Simulation summary

- rhombohedral CsBiSe₂ (space group R3̄m, no. 166): DD-RSH-CAM with spin-orbit coupling calculated bandgap energy 1.35 eV
- monoclinic calcium diphosphate (Ca₂P₂O₇) (space group C2/m, no. 12): DFT-HSE06 calculated minimum vertical gap between the valence and conduction bands 7.40 eV, volumetric mass density 2.92 g/cm^3; vs expt.: Ca2P2O7 (phase not stated): density 3.09 g/cm³ (288 to 298 K)
- hexagonal NaHg₂O₂I (space group P6₂22, no. 180): DFT-r2SCAN net magnetization 0.00 Bohr magnetons per atom
- rhombohedral mercury(II) orthoborate (Hg₃(BO₃)₂) (space group R3̄c, no. 167): DD-r2SCANH with spin-orbit coupling calculated bandgap energy 4.84 eV
- Y2RhH2 (space group I4/mmm): DFT-r2SCAN electrical resistivity at 300 K 11.6 μΩ-cm
- monoclinic K₂PtO₃ (space group C2/m, no. 12), temperature: 300: Boltzmann equation in PET-MAD (on a structure that the potential relaxed and DFT didn't) average lattice thermal conductivity at 300 K from the Boltzmann transport equation with a machine-learned potential 2.30 W/(m·K), lattice thermal conductivity along the most conductive direction at 300 K from the Boltzmann transport equation with a machine-learned potential 3.20 W/(m·K), lowest directional lattice thermal conductivity at 300 K from the Boltzmann transport equation with a machine-learning interatomic potential 1.40 W/(m·K), ratio of largest to smallest principal lattice thermal conductivity at 300 K from the phonon Boltzmann equation with a machine-learnt potential 2.34, isotopically pure mean κL at 300 K (MLIP, BTE) 2.30 W/(m·K), phonon ⟨Γ/ω⟩ at 300 K (MLIP, BTE) 3.6 %
- triclinic CsAu(IO₃)₄ (space group P1, no. 1): PBEsol, static, by perturbation theory powder d_eff in the static limit 17.12 pm/V, maximum static SHG coefficient for parallel polarizations 30.63 pm/V
- orthorhombic Sr₄SnSi₃ (space group Pmm2, no. 25): DFT-r2SCAN net magnetization 0.00 Bohr magnetons per atom
- Li2O2 (space group P-6m2): r2SCAN, of the electrons alone, at long wavelengths refractive index n 1.655, double refraction 0.291
- rhombohedral YCd₂InS₄ (space group R3̄m, no. 166): DFT-HSE06 net magnetization 0.00 Bohr magnetons per atom
- trigonal Y₂CI₂ (space group P3̄m1, no. 164): r2SCAN+rVV10 CBM effective mass 0.51 mₑ
- monoclinic SiTeS (space group Cc, no. 9): r2SCAN+rVV10 net magnetization 0.00 Bohr magnetons per atom